First-principles data

We ran r2SCAN with independent particles and HSE06's gap, at 589 nm on BaGa2GeSe6 [P1, #1] (gap: HSE06, wavelength: 589, thickness: 500) and found that its refractive index at 589 nm (for photon energies below the direct gap) is 2.73 and its Δn at 589 nm (for hν < direct Eg) is 0.109. We ran r2SCAN+rVV10 with independent particles and HSE06's gap, at 589 nm on ClISr [Pnma, #62] (gap: HSE06, wavelength: 589, thickness: 500) and found that its refractive index at 589 nm (for photon energies below the direct gap) is 1.88 and its Δn at 589 nm (for hν < direct Eg) is 0.017. We ran r2SCAN+U with independent particles and HSE06's gap, at 589 nm on AlF5Fe [Immm, #71] (gap: HSE06, wavelength: 589, thickness: 500) and found that its refractive index at 589 nm (for photon energies below the direct gap) is 1.44 and its Δn at 589 nm (for hν < direct Eg) is 0.002. We ran r2SCAN with independent particles and G0W0's gap, at 589 nm on pyrochlore Lu2O7Sn2 (gap: G0W0, wavelength: 589, thickness: 500) and found that its refractive index at 589 nm (for photon energies below the direct gap) is 1.95 and its Δn at 589 nm (for hν < direct Eg) is 0.000.